Simulation summary

Within GGA-PBEsol, AlFe2Mn [I4/mmm, #139] is found to have a largest atomic spin magnetic moment of 2.074 Bohr magnetons.